formula & system & method & remark & common logarithm of the forward reaction rate coefficient (per second, from the adsorbed state) at 250 °C \\
\hline
clean (0001) facet of Ru & reaction [C2H3O2]* + Ti(NMe2)4 → NMe2* + [C2H3O2]Ti(NMe2)3* (Ti(NMe2)4 = tetrakis(dimethylamido)titanium) at a full inhibitor layer of acetic acid (bound by AcOH → C2H3O2* + ½ H2; 7.6 per nm²), less one molecule per cell,, in-plane cell area 1.57 nm², pressure of the gas 10 Pa & transition-state theory on rev-vdW-DF2//r2SCAN+rVV10 & not checked against measurements; with estimated vibrations & -14.8 \\
OH-terminated amorphous HfO2 (6.7 OH nm⁻²) & reaction O-[C5H13O2Si]* + Ru(EtCp)2 → O-Ru(EtCp)* + [C5H13O2Si]EtCp* (Ru(EtCp)2 = bis(ethylcyclopentadienyl)ruthenium) at a full inhibitor layer of trimethoxy(propyl)silane (bound by Si(nPr)(OMe)3 + H* → SiC5H13O2* + CH4O; 2.5 per nm²), less one molecule per cell,, in-plane cell area 1.19 nm², pressure of the gas 10 Pa & transition-state theory on rev-vdW-DF2//r2SCAN+rVV10 & not checked against measurements; from a constrained structure, not a true saddle; one patch of a glass that a learned potential made; with estimated vibrations & -41.1 \\
TiN(111), with a full layer of O in the places of the next N, and H on one O in three & reaction [C5H13O2Si]* + Ru(tmm)(CO)3 → [C5H13O2Si]Ru(tmm)(CO)2* + CO (Ru(tmm)(CO)3 = tricarbonyl(trimethylenemethane)ruthenium) at a full inhibitor layer of trimethoxy(propyl)silane (bound by Si(nPr)(OMe)3 + H* → SiC5H13O2* + CH4O; 1.8 per nm²), less one molecule per cell,, 1.62 nm² cell, gas at 10 Pa & transition-state theory on rev-vdW-DF2//r2SCAN+rVV10 & not checked against measurements; with estimated vibrations & -4.5 \\
OH-terminated amorphous Al2O3 (7.2 OH nm⁻²) & reaction aniline → NHPh* + H* (by N-H scission), in-plane cell area 1.11 nm², pressure of the gas 10 Pa & transition-state theory on HSE06-D3(BJ)//r2SCAN+rVV10 & r2SCAN+rVV10 missed its lab check on sticking probabilities; one patch of a glass that a learned potential made; other bonds change too; the slab has a lower form; with estimated vibrations & 1.1 \\